Calculated properties

Q: What does PET-OMat-S (machine-learned potential) give for PtCoFe2 [I4/mmm]?
A: The second-order elastic constant C44 is 94.45 GPa, the Poisson's ratio (Hill) is 0.312, the longitudinal wave velocity of the polycrystalline aggregate is 4.154 km s⁻¹, the transverse acoustic velocity v_T in polycrystalline form is 2.172 km s⁻¹ and the Debye temperature from elastic constants is 310.3 K.

Task: estimate the SevenNet-0 (machine-learned potential) result for In2Sc6ON [P4/mmm].
Answer: second-order elastic constant C44 32.29 GPa, Poisson's ratio (Hill) 0.299, longitudinal wave velocity of the polycrystalline aggregate 5.443 km s⁻¹, transverse acoustic velocity v_T in polycrystalline form 2.913 km s⁻¹ and Debye temperature from elastic constants 371.5 K

Q: What does PET-OMat-S (machine-learned potential) give for CoW8 [I4/mmm]?
A: The second-order elastic constant C44 is 117.0 GPa, the Poisson's ratio (Hill) is 0.329, the longitudinal wave velocity of the polycrystalline aggregate is 4.728 km s⁻¹, the transverse acoustic velocity v_T in polycrystalline form is 2.387 km s⁻¹ and the Debye temperature from elastic constants is 318.4 K.

Q: What does PET-OMat-S (machine-learned potential) give for In3MgLa4 [R-3m]?
A: The second-order elastic constant C44 is 15.26 GPa, the Poisson's ratio (Hill) is 0.319, the longitudinal wave velocity of the polycrystalline aggregate is 3.272 km s⁻¹, the transverse acoustic velocity v_T in polycrystalline form is 1.686 km s⁻¹ and the Debye temperature from elastic constants is 178.7 K.